According to DFT-HSE06, F-decorated O vacancy near the interface of amorphous ZrO2 on amorphous Al2O3 (a-Al2O3 side of interface 1, d = 1.9 Å) (remark: one site in one model; shallow levels aren't counted) has a stable charge across the gap of amorphous ZrO2 of 1 e.